Computed values

compound; space group; functional; result
Au4Sb; I4/m; DFT (r2SCAN); "field gradient Vzz (Sb) -0.31 ×10²¹ V/m²; field gradient's asymmetry (Sb) 0.00; quadrupole coupling size (Sb) 4.07 MHz; highest NQR line (Sb) 1.22 MHz"
SrY5Zn6; No. 65; DFT (r2SCAN); energy of formation -0.33 eV/atom